Relaxed structures from a DFT study of HfCp2Me2 adsorbed on Ru(0001), with a quarter layer of O in hcp hollows (2×2)

They can include metastable forms and reference structures, such as a clean host or a free molecule. Learned potentials proposed many of the starting structures, and made any amorphous part.

A slab (C12H16HfO4Ru64), relaxed in r2SCAN+rVV10 with the first 32 atoms held:
97
Lattice="10.788 0 0 -5.394 9.3427 0 0 0 28" pbc="T T F"
Ru 0 1.557 5
Ru 2.697 1.557 5
Ru 5.394 1.557 5
Ru 8.091 1.557 5
Ru -1.349 3.893 5
Ru 1.349 3.893 5
Ru 4.045 3.893 5
Ru 6.743 3.893 5
Ru -2.697 6.229 5
Ru 0 6.229 5
Ru 2.697 6.229 5
Ru 5.394 6.229 5
Ru -4.045 8.564 5
Ru -1.349 8.564 5
Ru 1.349 8.564 5
Ru 4.045 8.564 5
Ru 1.349 0.779 7.126
Ru 4.045 0.779 7.126
Ru 6.743 0.779 7.126
Ru 9.44 0.779 7.126
Ru 0 3.114 7.126
Ru 2.697 3.114 7.126
Ru 5.394 3.114 7.126
Ru 8.091 3.114 7.126
Ru -1.349 5.45 7.126
Ru 1.349 5.45 7.126
Ru 4.045 5.45 7.126
Ru 6.743 5.45 7.126
Ru -2.697 7.786 7.126
Ru 0 7.786 7.126
Ru 2.697 7.786 7.126
Ru 5.394 7.786 7.126
Ru 0.006 1.553 9.214
Ru 5.401 1.555 9.215
Ru -2.693 6.224 9.214
Ru 2.706 6.224 9.215
Ru 2.7 1.53 9.272
Ru 8.097 1.53 9.274
Ru -1.322 3.9 9.271
Ru 1.326 3.904 9.268
Ru 4.074 3.904 9.273
Ru 6.718 3.908 9.27
Ru 0.005 6.201 9.261
Ru 5.399 6.198 9.273
Ru -4.021 8.575 9.272
Ru -1.371 8.577 9.259
Ru 1.375 8.575 9.264
Ru 4.024 8.578 9.271
Ru 3.966 0.745 11.35
Ru 2.698 3.116 11.269
Ru 8.09 3.116 11.268
Ru 1.28 5.395 11.35
Ru -0.001 7.785 11.297
Ru 5.394 7.784 11.269
Ru -2.708 7.869 11.348
Ru 1.434 0.73 11.365
Ru 6.833 0.74 11.357
Ru 9.364 0.735 11.366
Ru 0 3.202 11.363
Ru 5.393 3.203 11.369
Ru -1.273 5.392 11.35
Ru 4.13 5.401 11.371
Ru 6.669 5.408 11.372
Ru 2.709 7.873 11.355
O 0.009 1.554 12.499
O 5.399 1.551 12.511
O -2.683 6.229 12.521
O 2.697 6.225 12.511
C 0.012 7.792 13.45
H -0.956 7.274 13.632
H 0.902 7.219 13.726
H 0.024 8.853 13.717
H -0.544 4.825 14.203
H -3.07 8.582 14.336
H 4.165 1.158 14.665
H 1.892 5.489 15.082
C -0.301 5.152 15.208
C -2.548 8.805 15.258
C 3.817 0.479 15.433
H 6.954 0.308 15.745
C 0.987 5.495 15.674
Hf -0.381 7.618 15.758
H 2.39 8.093 15.843
H -2.279 5.148 16.215
C 1.541 8.667 16.229
C -1.218 5.337 16.265
C -2.703 8.132 16.488
H -3.379 7.313 16.679
C 4.26 0.435 16.772
C 0.874 5.876 17.031
H 5.003 1.079 17.214
H 1.723 8.834 17.296
C -0.489 5.783 17.4
C -1.818 8.724 17.427
H 1.683 6.2 17.667
H -0.899 5.991 18.376
H -1.71 8.447 18.464
